First-principles data

Q: What does TPSSh give for triclinic MnCuO₂ (P1̄, triclinic)?
A: The calculated bandgap energy is 1.65 eV.

Q: What does r²SCAN0 give for Cd2Pb2SSe3 (P3m1)?
A: The calculated bandgap energy is 2.47 eV.

Task: estimate the LDA result for hexagonal Pd₂ZrLi (P6₃/mmc, hexagonal).
Answer: calculated bandgap energy 0.00 eV

Q: What does optB88-vdW give for cubic WSnCu₆S₈ (F4̄3m, cubic)?
A: The calculated bandgap energy is 0.67 eV.

Task: estimate the PBEsol+DMFT result for ilmenite NiTiO3 (R-3) (-1% uniaxial strain along [0001]).
Answer: calculated bandgap energy 3.39 eV

Task: estimate the HSE06 result for trigonal CSe₂ (P3̄m1, trigonal).
Answer: calculated bandgap energy 0.00 eV

Task: estimate the HSE06 result for triclinic Hg₃Cd₃Mg₂Se₂Te₆ (P1, triclinic).
Answer: calculated bandgap energy 0.96 eV

Q: What does PBEsol give for tetragonal In₃CuLu₄ (P4/mmm, tetragonal) (under biaxial strain of +1.6% in the (001) plane)?
A: The calculated bandgap energy is 0.00 eV.

Q: What does HSE06 give for Li7Mg5Ni4Ag2 (Cm) (+1% biaxial strain in the (001) plane)?
A: The calculated bandgap energy is 0.00 eV.

Q: What does DSH give for trigonal ZrSe₂O₆ (P3̄m1, trigonal) (under biaxial strain of -3% in the (0001) plane)?
A: The calculated bandgap energy is 6.66 eV.

Q: What does PBEsol give for tetragonal ordered MgSe₀.₅S₀.₅ (P4̄m2, tetragonal) (uniaxially strained by -2% along [100])?
A: The calculated bandgap energy is 2.63 eV.

Task: estimate the r²SCAN+rVV10 result for Hf2W7 (P-3m1) (-3% biaxial strain in the (0001) plane).
Answer: calculated bandgap energy 0.00 eV

Q: What does HSE06+D3(BJ) give for hexagonal MoS₂ (P6̄m2, hexagonal)?
A: The calculated bandgap energy is 1.77 eV.

Task: estimate the optB88-vdW result for rhombohedral Zn₃Cd₂Se₃Te₂ (R3m, rhombohedral) (P = 1 GPa) (remark: doubtful: the gap is so narrow that the bands may be crossed or inverted).
Answer: calculated bandgap energy 0.03 eV

Q: What does PBEsol give for RbCaVI2Cl4 (C2) (spins alternating (010) planes) (remark: doubtful: the gap is so narrow that the bands may be crossed or inverted)?
A: The calculated bandgap energy is 0.06 eV.

Task: estimate the HSE06+D3(BJ) result for triclinic C₁₄N₂H₆SeS (P1, triclinic) (P = 1.5 GPa).
Answer: calculated bandgap energy 2.08 eV